First-principles data

PBEsol, Reuss's bound at 300 K predicts that tetragonal Al4Mn3WSi4 in P4/nmm, #129 has a Reuss-averaged bulk modulus at 300 K (PBEsol) of 173.8 GPa.